1. monoclinic HfO2 (P21/c), Se substitutional on O, on the O site with 4 Hf neighbours at a mean 2.20 Å, net spin 1 μB at charge +5 and 0 μB at charge +4: HSE06 (remark: it has rearranged away from the named sites; one charge is never the lowest (negative U); an unsure charge correction; the host also self-traps holes; such barriers missed their lab check, and real ones can be far lower) classical capture barrier from the configuration-coordinate curves (hole capture at charge +4) 0.19 eV, Marcus capture barrier (hole capture at charge +4) 0.19 eV